First-principles data

We ran HSE06 on LaY2In3Te6 in C2/m and found that its theoretical widest gap near the Fermi level is 0.580 eV and its theoretical gap between filled and empty levels is 0.580 eV.